DFT results

CuPt2Ni [#166] / DFT-r2SCAN / electrons per atom (filled shells, Ni 3d) 8.7 / band centre from the Fermi level (filled shells, Ni 3d) -2.28 eV / electrons per atom (filled shells, Pt 5d) 9.0 / band centre from the Fermi level (filled shells, Pt 5d) -3.75 eV / electrons per atom (filled shells, Cu 3d) 9.8 / band centre from the Fermi level (filled shells, Cu 3d) -2.54 eV
In2AuBa8 [#12] / DFT-r2SCAN / electrons per atom (filled shells, In 5p) 3.6 / band centre from the Fermi level (filled shells, In 5p) -0.80 eV
PaTl2RbTe4 [#10] / r2SCAN+rVV10 / electrons per atom (filled shells, Pa 5f) 1.7 / band centre from the valence band top (filled shells, Pa 5f) -1.25 eV / electrons per atom (filled shells, Te 5s) 1.7 / band centre from the valence band top (filled shells, Te 5s) -10.55 eV / electrons per atom (filled shells, Te 5p) 4.4 / band centre from the valence band top (filled shells, Te 5p) -2.00 eV
C3H10Cd2N2Se2 [#36] / r2SCAN+rVV10 / electrons per atom (filled shells, N 2p) 4.0 / band centre from the valence band top (filled shells, N 2p) -5.48 eV / electrons per atom (filled shells, H 1s) 0.6 / band centre from the valence band top (filled shells, H 1s) -5.92 eV / electrons per atom (filled shells, Cd 4d) 10 / band centre from the valence band top (filled shells, Cd 4d) -7.27 eV
V2BaP2 [#139] / DFT-r2SCAN / electrons per atom (filled shells, Ba 5p) 6.0 / band centre from the Fermi level (filled shells, Ba 5p) -13.93 eV / electrons per atom (filled shells, V 3d) 4.0 / band centre from the Fermi level (filled shells, V 3d) -1.86 eV / electrons per atom (filled shells, P 3p) 4.2 / band centre from the Fermi level (filled shells, P 3p) -3.44 eV
CoYBC [#129] / DFT-r2SCAN / electrons per atom (filled shells, Y 4d) 1.9 / electrons per atom (filled shells, Co 3d) 7.8 / band centre from the Fermi level (filled shells, Co 3d) -2.17 eV / electrons per atom (filled shells, B 2p) 2.6 / electrons per atom (filled shells, C 2p) 3.3 / band centre from the Fermi level (filled shells, C 2p) -2.63 eV
V2RbCs3Br9 [#12] / r2SCAN+U+rVV10 / electrons per atom (filled shells, Br 4p) 5.6 / band centre from the valence band top (filled shells, Br 4p) -2.43 eV
NbMnPt6 [P4/mmm] / DFT-r2SCAN / electrons per atom (filled shells, Nb 4d) 4.0 / band centre from the Fermi level (filled shells, Nb 4d) -3.95 eV / electrons per atom (filled shells, Mn 3d) 5.4 / band centre from the Fermi level (filled shells, Mn 3d) -3.04 eV / electrons per atom (filled shells, Pt 5d) 9.0 / band centre from the Fermi level (filled shells, Pt 5d) -3.70 eV
PdRh2CaC [#123] / DFT-r2SCAN / electrons per atom (filled shells, Rh 4d) 8.3 / band centre from the Fermi level (filled shells, Rh 4d) -2.39 eV / electrons per atom (filled shells, Pd 4d) 9.2 / band centre from the Fermi level (filled shells, Pd 4d) -3.24 eV / electrons per atom (filled shells, C 2p) 3.2 / band centre from the Fermi level (filled shells, C 2p) -5.35 eV
AlCuPd2Sc4 [#166] / DFT-r2SCAN / electrons per atom (filled shells, Sc 3d) 1.8 / band centre from the Fermi level (filled shells, Sc 3d) -2.10 eV / electrons per atom (filled shells, Pd 4d) 9.2 / band centre from the Fermi level (filled shells, Pd 4d) -3.68 eV / electrons per atom (filled shells, Cu 3d) 9.7 / band centre from the Fermi level (filled shells, Cu 3d) -3.40 eV
BiSrO3 [#146] / DFT-r2SCAN / electrons per atom (filled shells, Bi 6s) 1.4 / band centre from the valence band top (filled shells, Bi 6s) -8.77 eV / electrons per atom (filled shells, Bi 6p) 1.2 / band centre from the valence band top (filled shells, Bi 6p) -3.83 eV / electrons per atom (filled shells, O 2p) 5.1 / band centre from the valence band top (filled shells, O 2p) -2.22 eV
ordered Hf0.75Zr0.25Pd3 [#123] / DFT-r2SCAN / electrons per atom (filled shells, Hf 5d) 2.7 / band centre from the Fermi level (filled shells, Hf 5d) -4.36 eV / electrons per atom (filled shells, Zr 4d) 2.8 / band centre from the Fermi level (filled shells, Zr 4d) -4.23 eV / electrons per atom (filled shells, Pd 4d) 9.2 / band centre from the Fermi level (filled shells, Pd 4d) -4.36 eV
BiLaBa2O6 [#12] / DFT-r2SCAN / electrons per atom (filled shells, Bi 6s) 1.0 / band centre from the valence band top (filled shells, Bi 6s) -7.78 eV / electrons per atom (filled shells, Bi 6p) 1.1 / band centre from the valence band top (filled shells, Bi 6p) -3.22 eV / electrons per atom (filled shells, O 2p) 5.0 / band centre from the valence band top (filled shells, O 2p) -1.19 eV
PdCuPbF6 [#5] / r2SCAN+U / electrons per atom (filled shells, Pb 6s) 1.9 / band centre from the valence band top (filled shells, Pb 6s) -5.55 eV / electrons per atom (filled shells, Pb 6p) 0.6 / band centre from the valence band top (filled shells, Pb 6p) -4.64 eV / electrons per atom (filled shells, Cu 3d) 9.1 / band centre from the valence band top (filled shells, Cu 3d) -4.11 eV
Fe7Sc4Ge6 [#229] / DFT-r2SCAN / electrons per atom (filled shells, Sc 3d) 2.0 / band centre from the Fermi level (filled shells, Sc 3d) -2.23 eV / electrons per atom (filled shells, Fe 3d) 6.8 / band centre from the Fermi level (filled shells, Fe 3d) -2.39 eV / electrons per atom (filled shells, Ge 4s) 1.4 / band centre from the Fermi level (filled shells, Ge 4s) -9.24 eV
Mn3SnC [Pm-3m] / DFT-r2SCAN / electrons per atom (filled shells, C 2p) 3.7 / band centre from the Fermi level (filled shells, C 2p) -4.38 eV